DFT results

| Crystal | Symmetry | Functional | Remark | Wavenumber of the lowest-lying optical phonon at the Brillouin zone centre (negative if imaginary) [cm-1] |
|---|---|---|---|---|
| HfNbAu | P4/nmm | SevenNet-0 (machine-learned potential) | - | 29.86 |
| Y2Ga2Se | R-3m | SevenNet-0 (machine-learned potential) | - | 81.28 |
| rhombohedral MgCd4S2Te3 | R3m, rhombohedral | PET-OMAD-S+D3(BJ) (machine-learned potential) | - | 19.59 |
| hexagonal Y6AlTe2 | P-62m, hexagonal | PET-OMat-S (machine-learned potential) | - | 59.18 |
| monoclinic Y6AsN2S2 | C2/m, monoclinic | SevenNet-0 (machine-learned potential) | - | 76.08 |
| IrSnSe | P21/c | PET-MAD-S 1.6 (machine-learned potential) | - | 77.92 |
| tetragonal Mg4PtCu | I422, tetragonal | PET-OMat-S (machine-learned potential) | - | 118.4 |
| monoclinic NiVO4 | C2/c, monoclinic | PET-OMat-S (machine-learned potential) | - | 122.1 |
| hexagonal CaIn2Bi2 | P6_3/mmc, hexagonal | PBEsol | - | 20.30 |
| trigonal CsLiTeCl6 | P312, trigonal | SevenNet-0 (machine-learned potential) | - | 34.66 |
| CaPd2Sn | P63/mmc | SevenNet-0 (machine-learned potential) | - | 45.57 |
| hexagonal GdNiAl | P-62m, hexagonal | SevenNet-0 (machine-learned potential) | - | 78.06 |
| orthorhombic ZnSnO3 (zinc metastannate) | Pnc2, orthorhombic | MACE-MPA-0+D3(BJ) (machine-learned potential) | - | 93.52 |
| tetragonal Hf2ZrCo3 | P4/mmm, tetragonal | PBEsol | - | 58.85 |
| tetragonal ordered Ga0.5Al0.5Sb | I-42d, tetragonal | PET-OMAD-S+D3(BJ) (machine-learned potential) | - | 55.67 |
| VW2Ge3Si3 | I4mm | MACE-MPA-0 (machine-learned potential) | - | 78.36 |
| orthorhombic FeIr2Rh | Pmm2, orthorhombic | PBEsol | not the ground state | 126.0 |
| tetragonal CaGa2SiN4 | I-42m, tetragonal | PET-OMat-S (machine-learned potential) | - | 184.6 |
| Ta5Mo4Pt | P4/mmm | EAM (force field) | - | 49.64 |
| Zr2TaC2N | P3m1 | PBEsol | - | 106.0 |
| tetragonal Ti4Nb4Zn | I4/mmm, tetragonal | PET-MAD-S 1.6 (machine-learned potential) | - | 71.50 |
| monoclinic Au3Sn2Sb | C2/c, monoclinic | PBEsol | - | 38.93 |
| TiTaMoCo | F-43m | PBEsol | - | 183.3 |
| tetragonal AgZnVO4 | I-4, tetragonal | PET-OMat-S (machine-learned potential) | - | 52.82 |
| hexagonal Ti3Mo3Ge2Si | P-62m, hexagonal | PBEsol | - | 128.6 |
| tetragonal LaAg2Al2 | I4/mmm, tetragonal | MACE-MPA-0 (machine-learned potential) | - | 64.91 |
| monoclinic IrInO4 | P2/c, monoclinic | PBEsol | - | 116.5 |
| trigonal MnTe2 (manganese ditelluride) | P-3m1, trigonal | LDA | doubtful | 113.9 |
| CoNi4Cu | P4/mmm | SevenNet-l3i5 (machine-learned potential) | - | 101.1 |
| monoclinic Ru3Pt2Ag | Cm, monoclinic | PET-OMat-S (machine-learned potential) | - | 64.95 |
| trigonal CsKCd2Sb2 | P-3m1, trigonal | PBEsol | - | 33.33 |
| rhombohedral CoPdNi3 | R3m, rhombohedral | MACE-MPA-0 (machine-learned potential) | - | 76.34 |